compound, symmetry, theory, remark, result
rhombohedral GeCr2SiS6, "R3, rhombohedral", rVV10, not the ground state, net spin moment 0.60 μB per atom
tetragonal Mg2STe, "P4/mmm, tetragonal", revTPSS, -, mean atomic volume 22.2 Å³/atom
Nb2VSi6, C222, GGA-PBEsol, -, mean atomic volume 13.8 Å³/atom
orthorhombic intermetallic NbV, "Cmmm, orthorhombic", GGA-PBE, -, a-axis length 3.210 angstrom; b 4.639 angstrom; c-axis length 4.270 angstrom; density ρ 7.514 g/cc; average nearest-neighbor distance 2.671 angstrom; shortest V nearest-neighbour distance 2.671 angstrom